Calculated properties

Q: What does RPBE give for the cobalt (0001) face carrying 25% of a monolayer of N (remark: the added element's arrangement is assumed)?
A: The surface d-band centre of Co, referenced to the Fermi energy is -1.47 eV.

Q: What does PBEsol give for Co-alloyed Mo(110), with a top-layer Co fraction of 0.25 (remark: the added element's arrangement is assumed)?
A: The surface d-band centre of Co, referenced to the Fermi energy is -1.23 eV and the surface d-band centre of Mo, referenced to the Fermi energy is -0.23 eV.

Task: estimate the PBEsol result for Co-alloyed Rh(111), with a top-layer Co fraction of 0.25 (remark: the program warned about an electronic state; the added element's arrangement is assumed).
Answer: surface d-band centre of Co, referenced to the Fermi energy -1.38 eV and surface d-band centre of Rh, referenced to the Fermi energy -1.79 eV

Task: estimate the PBEsol result for a pseudomorphic cobalt monolayer on ruthenium (0001) (remark: the added element's arrangement is assumed).
Answer: surface d-band centre of Co, referenced to the Fermi energy -1.24 eV

Task: estimate the PBEsol result for Co-alloyed Cu(100), with a top-layer Co fraction of 0.25 (remark: the added element's arrangement is assumed).
Answer: surface d-band centre of Co, referenced to the Fermi energy -1.08 eV and surface d-band centre of Cu, referenced to the Fermi energy -2.32 eV

Q: What does PBEsol give for Co-alloyed Ir(111), with a top-layer Co fraction of 0.25 (remark: the added element's arrangement is assumed)?
A: The surface d-band centre of Co, referenced to the Fermi energy is -1.36 eV and the surface d-band centre of Ir, referenced to the Fermi energy is -2.11 eV.